According to DFT (r2SCAN), Sc3AuO (I4/mcm) has a mean Bader effective charge QB of Sc of 1.53 e, a mean Bader effective charge QB of Au of -3.03 e and a mean Bader effective charge QB of O of -1.56 e.